r2SCAN+rVV10 predicts that antipolar orthorhombic (Pbca) HfO2 with S on 3.12% of the anion sites (Hf32O62S2 cell at its equilibrium lattice parameters) has an average Bader charge per Hf atom of 2.71 e, an average Bader charge per O atom of -1.36 e and an average Bader charge per S atom of -1.16 e.